Calculated properties

* a-InGaZnO4, Zn atom (with a share of the trapped electrons; neighbours O at 1.98, 2.01 and 2.04 Å; nearest metal Ga at 2.82 Å; 1.65 Å from the defect) at an O vacancy (charge 0; the missing O was bonded to 2 Ga and 1 Zn; nearest metals Ga at 1.6 Å, Zn at 1.6 Å, Ga at 1.7 Å, Zn at 3.1 Å and In at 3.3 Å): r2SCAN (remark: not checked against measurements; a learned potential made the glass; with the core hole its sign may differ) initial-state Zn 1s core-level shift (CLS) from the mean Zn binding energy in the defect-free film 0.93 eV, defect-induced initial-state shift in the Zn 1s binding energy of the same atom 0.88 eV